First-principles data

When the coupled transfer of 2 e⁻ and 2 H⁺ to the [SbF(OH)5]⁻ anion in water to form [SbF(OH)3]⁻ plus 2 H2O is calculated with ωB97M-V/SMD//B3LYP-D4 with no outer waters (remark: this method missed its lab check; the method's mean absolute error on like measurements is 0.49 V), the standard electrode potential vs SHE is 0.46 V.

When TiI4 adsorbed on bare Ru(0001) (coverage 0.99 per nm², intact) is calculated with r2SCAN+rVV10 (remark: this method missed its lab check; partly dissociated, with a bond stretched by over 18%; at best metastable, as a reacted form is lower in r2SCAN+rVV10), the E_slab+ads − E_slab − E_ads,free is -5.86 eV.

We ran LAK ΔSCF on r2SCAN geometries on an O atom (neighbours Zn at 1.93 Å (which has 4 O), Zn at 2.02 Å (4 O), In at 2.06 Å (5 O)) in amorphous In-Ga-Zn oxide (In:Ga:Zn = 4:2:3) (defect-free, quenched sample 1) (remark: not checked against measurements; a learned potential made the glass) and found that its O 1s core-level binding energy shift relative to the O average in the defect-free film is -0.64 eV.

When the ligand transfer O* + SiF4 → O-SiF3* + F*, which hands F to a top Hf atom (originally bonded to 5 O) on clean amorphous HfO2 surface (1.19 nm² slab cell) is calculated with ωB97M-V//r2SCAN+rVV10 (remark: not checked against measurements; a ligand has nearly transferred in the adsorbed state; one patch of a glass that a learned potential made), the adsorption energy of the reactant in the initial state, negative when bound is -2.49 eV.

We ran r2SCAN-D4//ωB97X-D3(BJ) on dissociative ionization of gaseous (CF3)2CO by electron impact to give CF3CO + CF3⁺ + 2 e⁻ (parent molecule: hexafluoroacetone) and found that its thermodynamic threshold energy at 0 K is 12.34 eV.

When a Ga atom (bonded to 4 O; 2.88 Å from the defect) at an O vacancy holding two H (charge 0; as two H on metals; the missing O was bonded to 2 In and 1 Ga; nearest metals Ga at 1.8 Å, In at 2.1 Å, In at 2.4 Å, Ga at 3.4 Å and Zn at 3.5 Å) in amorphous In-Ga-Zn oxide (In:Ga:Zn = 3:1:2) is calculated with r2SCAN (remark: not checked against measurements; a learned potential made the glass; with the core hole its sign may differ), the Ga 1s BE shift (initial state only) vs. mean Ga BE of the defect-free film is 0.14 eV and the Ga 1s binding energy shift in the initial-state approximation, relative to the same atom without the defect is -0.03 eV.

When the nitrogen-on-oxygen substitutional defect in amorphous indium-gallium-zinc oxide (In:Ga:Zn molar ratio of 2:1:1) (O site, d(O–In) = 2.10, 2.17, 2.19, 2.38 Å in the pristine structure) is calculated with HSE06 (relaxed in HSE06) (remark: a learned potential made the glass; not checked against measurements, and a related check on crystals missed; one site in one model), the (-1/0) level's depth below the conduction band minimum is 1.13 eV and the (-1/0) level relative to the valence band maximum is 1.39 eV.

We ran HSE06 on an oxygen substitutional in cubic diamond (C) (charge +1, spin 1/2, about C3v symmetry, nucleus: C with 4 C at 1.54 to 1.55 Å, 2.52 Å from the atom with the most spin, mean of 6 alike) and found that its ¹³C hyperfine A-tensor eigenvalue closest to zero is 8.65 MHz, its ¹³C hyperfine tensor eigenvalue with the second-largest absolute value is 9.26 MHz, its A(¹³C) principal value (largest in magnitude) is 13.1 MHz and its core-polarization contribution to the ¹³C isotropic hyperfine coupling constant is -0.93 MHz.